Simulation summary

[EAM (force field)] Cu1 Pd3 (Pm-3m, #221): bulk modulus K = 177 GPa
[HSE06 hybrid DFT] Ir3 Pt1 Sn8 (Pm-3m, #221): bulk modulus K = 126 GPa
[PET-OMAD-S (machine-learned potential)] Ag1 Pd2 Sn2 (P-3m1, #164): bulk modulus K = 104 GPa
[r2SCAN meta-GGA] Ag1 Au1 Eu2 Mg4 (Amm2, #38): bulk modulus K = 41 GPa
[PET-MAD-S 1.6 (machine-learned potential)] Al8 Ba1 La3 (P3m1, #156): bulk modulus K = 50 GPa
[Stillinger-Weber (force field)] Se1 Te2 Zn3 (Pmm2, #25): bulk modulus K = 68 GPa
[DFT (PBEsol)] Ag2CdSiSeTe3 (Cm): bulk modulus K = 48 GPa
[HSE06 hybrid DFT] Br2 Cl1 In2 K1 (I4/mmm, #139): bulk modulus K = 16 GPa
[MACE-MPA-0 (machine-learned potential)] Al3 Bi2 O6 Sb1 (C2/m, #12): bulk modulus K = 158 GPa
[PET-OMAD-S (machine-learned potential)] In1 Si1 Sr2 (Amm2, #38): bulk modulus K = 34 GPa
[MACE-MPA-0 (machine-learned potential)] Au1 Cs1 Te2 Zn1 (Cmme, #67): bulk modulus K = 16 GPa
[DFT (PBEsol)] K1 Sb1 Te2 (R-3m, #166): bulk modulus K = 29 GPa
[DFT (PBEsol)] Al1 As1 H1 Na1 (P63mc, #186): bulk modulus K = 37 GPa
[HSE06 hybrid DFT] MgYAu2Hg2 (P-3m1): bulk modulus K = 79 GPa
[DFT (PBEsol)] Na3In3Se4S2 (C2/m): bulk modulus K = 44 GPa
[HSE06 hybrid DFT] H3 Li1 Zn1 (R-3c, #167): bulk modulus K = 27 GPa
[DFT (PBEsol)] Al2 Pt4 Y1 Zr1 (P-6m2, #187): bulk modulus K = 163 GPa
[DFT (PBEsol)] H1 Lu1 O1 (R-3m, #166): bulk modulus K = 126 GPa
[HSE06 hybrid DFT] Nb1 P1 Ru1 (F-43m, #216): bulk modulus K = 227 GPa
[PET-OMat-S (machine-learned potential)] Cu2 In1 S3 Sc1 Te1 (P1, #1): bulk modulus K = 51 GPa
[PET-OMat-S (machine-learned potential)] Cu1 Mg2 Ni1 (P4/mmm, #123): bulk modulus K = 78 GPa
[DFT (PBEsol)] Cu3 Ga2 O6 Y1 (C2/m, #12) (remark: doubtful: it relaxed to a cell whose proportions differ from the given one's by over 8%): bulk modulus K = 148 GPa
[PET-OMat-S (machine-learned potential)] Nb3 Ni8 V1 (Immm, #71): bulk modulus K = 194 GPa
[DFT-LDA] Ag1 H6 Li1 Na1 Rh1 (P3m1, #156): bulk modulus K = 21 GPa